DFT results

interstitial H near the interface of HfO2 on Ge(001), 5.3 Å into the Ge from interface 2, the lower (001) face of Ge against HfO2, bonded to 2 Ge at charge +1, bonded to 1 Ge at charge -1
functional: hybrid DFT (HSE06)
remark: one site in one model; its depth differs with its charge; this method missed its lab check
trap energy ET − EV for the +1/-1 transition, referenced to the Ge valence band: 0.43 eV
distance of the (+1/-1) trap level below EC of Ge: 0.24 eV
+1/-1 CTL referenced to the VBM of amorphous HfO2: 2.28 eV
Ec − E(+1/-1), amorphous HfO2: 3.27 eV

a Ge vacancy near the interface of GeO2 on Ge(001), 7.9 Å into the Ge from interface 1, at a site bonded to 4 Ge
functional: hybrid DFT (HSE06)
remark: one site in one model; one charge is only metastable; not converged with the cell's size; this method missed its lab check
trap energy ET − EV for the +1/0 transition, referenced to the Ge valence band: -0.36 eV
distance of the (+1/0) trap level below EC of Ge: 1.02 eV
+1/0 CTL referenced to the VBM of amorphous GeO2: 3.17 eV
Ec − E(+1/0), amorphous GeO2: 2.02 eV
trap energy ET − EV for the -2/-3 transition, referenced to the Ge valence band: 0.69 eV
distance of the (-2/-3) trap level below EC of Ge: -0.02 eV